DFT results

amorphous-phase TiO<sub>2</sub>, reaction Ti-O + HCl → Ti-Cl + H-O of one molecule with one Ti-O bond, at one 2.08 Å bond picked for a low transition state and for a low product, with the attacked Ti bonded to 5 O, and the leaving O to 2 Ti at an angle of 143° to the bond, in the product by r²SCAN+rVV10 (remark: a learned potential made the glass; other bonds change too; the molecule falls apart with no barrier; the attacked bond doesn't fully break) -> distance between the attacked Ti and the leaving O 2.28 Å, distance between the attacked Ti and the Cl of the molecule 2.60 Å, d(Cl_molecule–H_transferred) 3.11 Å, separation between the departing oxygen and the hydrogen being transferred 0.98 Å